Calculated properties

When MnGe in P213 ((001) in-plane biaxial strain of -0.75%) is calculated with GGA-PBEsol (remark: doubtful), the density of states within about 0.2 eV of the Fermi level is 0.714 states/eV per atom.

When LiPt in P-6m2 is calculated with WC, the density of states within about 0.2 eV of the Fermi level is 0.302 states/eV per atom, the mean Fermi velocity is 8.743 10⁵ m/s, the Drude plasma energy (mean over directions) is 6.898 eV, the Drude plasma energy (in the basal plane) is 8.115 eV, the Drude plasma energy (along c) is 3.326 eV and the resistivity times mean free path, ρλ (mean over directions) is 9.693 10⁻¹⁶ Ω m².

When W6PtAl in Pm-3 is calculated with PBEsol+SOC, the density of states within about 0.2 eV of the Fermi level is 0.435 states/eV per atom.

We ran DFT-LDA on B2 CoFe and found that its density of states within about 0.2 eV of the Fermi level is 0.963 states/eV per atom, its spin polarisation near the Fermi level is -65.15 % and its largest spin moment on one atom is 2.630 μB. In experiments on CoFe (Pm-3m), the ordered moment is 2.9 μB (for Fe, ordered alloy, neutron diffraction and magnetometer).